Computed values

According to PBEsol ΔSCF on r²SCAN+rVV10 geometries, a Cl atom (bonded to W) of intact adsorbed WOCl4 on bare Mo(110) (coverage 0.89 per nm²) (remark: its lab check passed, but had no case like this; partly dissociated, with a bond stretched by over 18%; at best metastable, as a reacted form is lower; a charge-transfer final state, so the main line may lie higher) has an EB(Cl 2p3/2) (EF = 0, calibrated to one experimental line) of 197.83 eV.
At the RPBE//r²SCAN+rVV10 level, the etch step (*O)2(*SiCl)SiCl + Cl(g) → (*O)(*SiCl)SiCl2 + *O• (Cl• breaking the Si-O back bond, from the Si side; O inserted in two of its back bonds) on Si(100) 2×1 with both atoms of every dimer bearing one Cl (lateral cell area of 1.18 nm²) (remark: not checked against measurements; other bonds change too; without the halogen atom's spin-orbit coupling) shows a reaction energy referenced to the separated reactants of -1.35 eV.
According to r²SCAN + T-matrix and Boltzmann transport, K on Ga's site in beta-Ga2O3 [C2/m] (octahedral Ga site, charge -2, no free-carrier scattering, 1e20 defects/cm³) (remark: this method missed its lab check on dopants that give free carriers; the defect's scattering is probably a little low) has an average rate of phonon scattering by defects at 1.5 THz from bond-stiffness changes alone of 6.0 ns⁻¹, an average rate of phonon scattering by defects at 2 THz from bond-stiffness changes alone of 56 ns⁻¹, an average rate of phonon scattering by defects at 3 THz from bond-stiffness changes alone of 100 ns⁻¹, an average rate of phonon scattering by defects at 4 THz from bond-stiffness changes alone of 120 ns⁻¹ and an average rate of phonon scattering by defects at 6 THz from bond-stiffness changes alone of 95 ns⁻¹.
At the LDA level, B1-phase Al0.67Sc0.33N with Ca occupying 8.33% and Ti occupying 8.33% of cation sites (unstressed, disorder represented by a single Al24Sc16Ti4Ca4N48 quasirandom cell) (remark: not checked against measurements) shows an a of 4.261 Å.
At the HSE06 level, an iron substitutional on zirconium (Fe_Zr) in PbZrO3 [Pbam] (remark: less sure for a partly filled d or f shell; a charge may not be stable; the carriers may be the host's own; the host's gap is unsure; this method missed its lab check) shows a (+3/+4) level relative to the valence band maximum of 0.04 eV and a (+3/+4) level's depth below the conduction band minimum of 3.88 eV.
At the LDA level, perovskite CaTiO3 with 1 Na for Ca and 1 Ta for Ti in 8 formula units (one quasi-random cell, stress-free, space group P1, pseudocubic axes a ≤ b ≤ c) (remark: the same calculation in r2SCAN+rVV10 missed its lab check; the perovskite cell's tilts and polarity may come from its cation order; the cell is polar, so this may be a frozen ferroelectric's response) shows a soft-mode frequency along the a axis of 85 1/cm, a soft phonon frequency for polarization along b of 62 1/cm, a soft-mode frequency (E ∥ c) of 133 1/cm, a fractional soft-mode contribution to ε_ion along a of 0.11, a soft-mode fraction of the ionic dielectric tensor component ε_ion,bb of 0.51 and a soft-mode share of the c-axis lattice permittivity of 0.16.
At the HSE06-D3(BJ)//r²SCAN+rVV10 level, the reaction O-H* + ZrCl4 → O-ZrCl3* + HCl (first ligand exchange) on chlorinated α-Al2O3(0001), with 5.1 terminal Cl and 5.1 bridging OH per nm² (1.37 nm² cell) (remark: r2SCAN+rVV10 missed its lab check on barriers; includes a rearrangement after desorption) shows a largest energy rise from any state to any later state along the reaction coordinate, including product desorption of 1.89 eV.
At the HSE06 level, Ba on Hf's site next to W on Hf's site in monoclinic HfO2 [P21/c] (charge -2, spin 1, about C1 symmetry, nucleus: W with 7 O at 1.94 to 2.27 Å, part of the defect and with the most spin) (remark: transition-metal guests' couplings missed their lab check; much of the isotropic part may be the PAW potential's error; the PAW potential made test molecules' isotropic parts too large; the orbital term is left out, and may be large; the isotropic part lacks core polarization; in a test radical the isotropic part was over 25% off the all-electron value) shows a ¹⁸³W hyperfine tensor principal value of smallest magnitude of -156 MHz, a principal ¹⁸³W hyperfine coupling constant (second largest in magnitude) of -174 MHz and a largest-magnitude ¹⁸³W HFC principal component of -192 MHz.
At the PBE0-D3(BJ)/SMD//B3LYP-D4 level, N(CH3)4⁺-assisted Ge–Si cleavage by aqueous OH⁻ in the GeH2(OH)-SiH3 model of SiGe (3 additional explicit water molecules, 1 M preassociated etchant, associative pathway) (remark: this method missed its lab check) shows a ΔG(separated reactants → reactant complex) at 25 °C of 0.9 kJ mol⁻¹, a ΔG‡(TS1) vs. separated reactants (Ge–O formation + H transfer, 25 °C) of 32.1 kJ mol⁻¹, a G_rel of the 1st intermediate (adduct, T = 25 °C, referenced to separated reactants) of 29.4 kJ mol⁻¹, a Gibbs energy of the Ge–Si cleavage transition state (TS2) at 25 °C measured from the reactants at infinite separation of 85.8 kJ mol⁻¹, a ΔG(IM2) relative to isolated reactants (bond cleaved, new group on central atom, T = 25 °C) of 66.0 kJ mol⁻¹ and a Gibbs free energy of TS3 (H transfer) relative to the separated reactants at 25 °C of 76.5 kJ mol⁻¹.
According to LAK on r²SCAN geometries, an O atom (bonded to 1 Ga and 3 Zn; 3.22 Å from the defect) at an O vacancy (charge 0; the missing O was bonded to 1 Ga and 2 Zn; nearest metals Ga at 1.5 Å, Zn at 1.6 Å, Zn at 1.7 Å, Zn at 3.5 Å and Zn at 3.6 Å) in amorphous Ga-Zn oxide (Ga:Zn = 1:1) (remark: such values missed their lab check; a learned potential made the glass) has a C_Q (e²qQ/h) of ¹⁷O of 3.35 MHz.
According to r²SCAN, Al diffusion along the Σ3 (111)[1-10] symmetric tilt grain boundary in fcc Ir (remark: this method missed its lab check) has an activation energy for diffusion along [1-10] (including any defect formation energy) of 3.65 eV, an activation energy for diffusion along [11-2] (including any defect formation energy) of 3.65 eV, an activation energy in the easiest direction minus the bulk value of -0.46 eV and a difference between grain-boundary and bulk activation energies plus segregation energy (lowest-barrier direction) of -0.60 eV.
According to DD-PBE0 on HSE06 geometries, the complex formed by a titanium substitutional on silicon and an oxygen substitutional on carbon (Ti_Si–O_C) in 4H-SiC (4H polytype, charge -1, spin 1/2, on the hexagonal site of C and the quasi-cubic site of Si, about Cs symmetry, nucleus: Si with 4 C at 1.84 to 1.89 Å, 3.32 Å from the atom with the most spin, mean of 2 alike) (remark: the isotropic part lacks core polarization) has an isotropic HFCC of ²⁹Si of -18.8 MHz and an axial component b of the ²⁹Si hyperfine tensor (A∥ = a + 2b) of -1.39 MHz.
At the DLPNO-CCSD(T)/CBS//B3LYP-D4 plus ωB97M-V/SMD solvation level, the reaction NH2OH + SiH(OH)(SiH3)2 → Si(OH)(ONH2)(SiH3)2 + H2 in aqueous solution (in pure water, 1 M undissociated molecules, continuum solvation only) (remark: checked against only a few measurements) shows a Gibbs free energy change for the reaction at 25 °C of -65.5 kJ mol⁻¹.
According to r²SCAN with half a core hole, an O atom (neighbours Ga at 1.93 Å (which has 3 O), Zn at 1.96 Å (4 O), In at 2.13 Å (5 O), Zn at 2.25 Å (5 O); 3.06 Å from the defect) at an O vacancy (charge 0; the missing O was bonded to 2 Ga and 1 Zn; nearest metals Ga at 1.5 Å, Ga at 1.7 Å, Zn at 2.0 Å, Zn at 3.5 Å and Ga at 3.6 Å) in amorphous In-Ga-Zn oxide (In:Ga:Zn = 1:1:2) (1 eV broadening, energy scale calibrated to ZnO's measured peak) (remark: such values missed their lab check; a learned potential made the glass) has an oxygen K-edge photoabsorption onset (defined by σ reaching 0.25 Mb) of 531.35 eV, an intensity-weighted mean energy of the O K-edge absorption (528–548 eV) of 538.89 eV, a position of the 1st of 3 absorption peaks at the O K edge of 534.0 eV, an absorption peak position E_peak at the O K edge (peak 2 of 3) of 538.7 eV and an O K-edge XANES peak position (peak 3 of 3) of 543.0 eV.
At the LAK on r²SCAN geometries level, an In atom (bonded to 4 O and 1 H; to 5 O without the defect; 1.85 Å from the defect) at an O vacancy holding one H (charge -1; as H on metal; the missing O was bonded to 2 In, 1 Ga and 1 Zn; nearest metals In at 1.8 Å, Zn at 1.9 Å, Ga at 2.3 Å, In at 2.6 Å and Zn at 3.0 Å) in glassy InGaZnO4 (remark: such values missed their lab check, which had only other elements; a learned potential made the glass; it may ionize in a larger cell; metals trap two of the electrons, and in HSE06 such forms are almost never as stable as charge +1; the sign means little, as η is near 1) shows a ¹¹⁵In quadrupole coupling C_Q (eQV_zz/h) of 197 MHz.
At the r²SCAN+rVV10 level, the band of the bend of SH bonded to Ge and Hf (the lower in wavenumber of 2 such; one mode per cell) at the reacting site after the step S-H* + HfCl4 → S-HfCl3* + HCl on Ge(100)-(2×1) surface made up of H–Ge–Ge–SH dimers with all SH groups on one side of the row (lateral cell size 1.3 nm²) (remark: not checked against measurements; the product may have lower forms) shows an infrared intensity I⊥ (per cell, field perpendicular to the surface plane) of 0.1 km/mol.
According to harmonic transition-state theory on rev-vdW-DF2, the reaction Al(Cp)* → Al* + (Cp)* on Al-terminated NiAl(100) (remark: this method missed its lab check on barriers; the barrier may be far too high, as the path may not begin at the reactant's lowest pose) has a log10 kb (s⁻¹ per site, unit coverages) at 300 °C of -0.5 and a log10 of the reactive sticking coefficient at 300 °C of 0.0.
According to r²SCAN, B trapped at a vacancy of Co in CoSi2 [Fm-3m] (B next to 8 Si) has a d_min(B-Si) of 2.28 Å and a B–vacancy distance (vacancy on the nearest ideal Co site) of 0.00 Å.
At the r²SCAN ΔSCF on r²SCAN+rVV10 geometries level, a surface O atom (bonded to H and Si, and to Hf of the adsorbate; donating an H bond to O; 2.7 Å below the adsorbate-free surface's top heavy atom; one of 2 alike) beside intact adsorbed HfI4 on amorphous SiO2 with surface densities of 2.1 OSi(CH3)3 and 2.1 OH per nm² (coverage = 0.69/nm2) (remark: its lab check passed, but had no case like this; one small patch, and a learned potential made the glass; the surface is metastable, as it has a lower form) shows an O 1s binding energy (referenced to the vacuum level of the adsorbate-free surface, calibrated to one measured line) of 538.05 eV, a XPS chemical shift of O 1s from the substrate component of 0.47 eV, an initial-state term of ΔEB(O 1s) relative to the substrate line of 0.61 eV and a screening component of the substrate-referenced oxygen 1s binding-energy shift of -0.14 eV.
According to harmonic transition-state theory on rev-vdW-DF2, CH3(ads) → CH2(ads) + H(ads) on Al/Cu-terminated θ-CuAl2(101) (remark: this method missed its lab check on barriers) has a log10 of the rate constant of the forward reaction in s⁻¹ at 200 °C of -0.9, a log10 of the rate constant of the forward reaction in s⁻¹ at 300 °C of 1.4, a log10 of the rate constant of the forward reaction in s⁻¹ at 400 °C of 3.0 and a log10 kb (s⁻¹ per site, unit coverages) at 300 °C of 6.4.
At the DD-RSH-CAM level, La on Zn's site in MgZn3Se4 [P-43m] (an ordered alloy) (remark: this method missed its lab check) shows a most positive stable charge state of 1 e and a minimum stable charge q_min of 0.00 e.
According to CCSD(T)//ωB97X-D3(BJ), the gas-phase dissociation SeMe(tBu) → SeMe + tBu (remark: not checked against measurements) has a bond strength (BDE, 0 K) of 2.55 eV.
According to r²SCAN+rVV10, Ti(OiPr)4 adsorbed on bare rutile TiO2(110) (not dissociated, surface concentration 0.65E14 cm-2) (remark: not checked against measurements; depends on the slab's thickness; at best metastable, as a reacted form is lower in r2SCAN+rVV10) has an adsorption energy (negative if bound) of -2.67 eV.
According to binary-encounter-Bethe (BEB) theory on Hartree-Fock orbitals with an ωB97M-V threshold, gaseous PH2(hmds) (name: (bis(trimethylsilyl)amino)phosphine) (remark: not checked against measurements) has a total electron-impact ionization cross section at 10 eV of 0.283 Å², a total electron-impact ionization cross section at 12 eV of 1.10 Å², a total electron-impact ionization cross section at 15 eV of 3.52 Å², a total electron-impact ionization cross section at 20 eV of 10.4 Å², a total electron-impact ionization cross section at 30 eV of 20.2 Å² and a total electron-impact ionization cross section at 50 eV of 27.9 Å².
According to DD-PBE0 on HSE06 geometries, a tantalum substitutional on hafnium (Ta_Hf) in HfZrO4 [Pc] (polar orthorhombic phase, Hf and Zr in alternate (001) planes, charge -1, spin 1, about C1 symmetry, nucleus: Hf with 7 O at 2.05 to 2.27 Å, 3.53 Å from the atom with the most spin) (remark: hardly checked against measurements for such a metal; the isotropic part lacks core polarization) has a Hf-177 isotropic HFCC of 5.92 MHz and a ¹⁷⁷Hf anisotropic hyperfine parameter b (A∥ = a + 2b) of 0.24 MHz.
According to r²SCAN, a Zn atom (bonded to 5 O; 3.74 Å from the defect) at interstitial H (charge -1; as H on metal; nearest metals Zn at 1.7 Å, In at 1.9 Å, Zn at 2.7 Å, Zn at 2.8 Å and Zn at 3.0 Å) in amorphous indium zinc oxide with an atomic In:Zn ratio of 1:5 (remark: not checked against measurements; a learned potential made the glass; usually not the lowest form at this charge; includes a lasting rearrangement of the glass; without the cell's charged background, about 0.2 eV higher per unit of positive charge; with the core hole its sign may differ) has a Zn 1s binding energy shift without final-state effects, relative to the Zn average in the defect-free film of -0.01 eV and a Zn 1s binding energy shift without final-state effects, relative to the same atom in the absence of the defect of -0.14 eV.
At the r²SCAN with semicore states level, an O atom (bonded to 3 In at 2.05 to 2.26 Å) in amorphous In-Ga-Zn oxide (In:Ga:Zn = 5:1:3) (defect-free, quenched sample 5) (remark: such values missed their lab check; a learned potential made the glass) shows a C_Q (e²qQ/h) of ¹⁷O of 4.76 MHz.
According to r²SCAN on HSE06 geometries, the complex formed by a substitutional oxygen impurity and a substitutional nitrogen impurity (O_C–N_C) in cubic diamond (C) (charge 0, spin 1/2, about Cs symmetry, nucleus: C with 4 C at 1.54 to 1.55 Å, 2.51 Å from the atom with the most spin, mean of 2 alike) has a N↑ − N↓ in the atom's Voronoi cell of 0.012 electrons.
At the r²SCAN+rVV10 level, the reaction F* + BF2* → BF3 (ligand's removal by a reducing agent's fragment; following BF3 → BF2* + F*; the grafted B is bonded to three Ta of the surface) on clean (110) surface of Ta (1.23 nm² slab cell) (remark: not checked against measurements) shows an energy of reaction to the separated products of 1.80 eV, a reaction energy to the adsorbed products, before desorption of 0.71 eV and an E_des of the gaseous product of 1.09 eV.
At the harmonic transition-state theory on RPBE//rev-vdW-DF2 level, the reaction Si3H8* → SiH3SiH2* + SiH3* on Si-terminated NbSi2(10-12) precovered with 7.8 CH3O per nm² (simulation cell of 1.53 nm² in the surface plane) (remark: the surface itself rearranges; an adsorbed state may be short-lived; it may split as it lands; only an estimate, as no saddle converged; the reactant is unbound in this method, so this means little) shows a log10 of the rate constant of the forward reaction in s⁻¹ at 200 °C of -15.7, a log10 of the rate constant of the forward reaction in s⁻¹ at 300 °C of -11.3 and a log10 of the rate constant of the forward reaction in s⁻¹ at 400 °C of -8.1.
According to RPBE, the complex formed by an oxygen substitutional on sulfur and an oxygen substitutional on sulfur (O_S–O_S) in 2H-MoS2 (2H polytype, at the measured lattice, charge 0, D3h symmetry, local vibrational mode: the 2nd highest of 4, shared by the defect's O and O) has a harm. freq. of 512 1/cm.
At the HSE06 level, HfO2:Sc,Mo (12.5 and 6.25 cat%, respectively) in the monoclinic P21/c phase (unstressed, disorder represented by a single Hf26Sc4Mo2O64 quasirandom cell) (remark: not checked against measurements) shows a calculated bandgap energy (counting any defect levels) of 3.07 eV.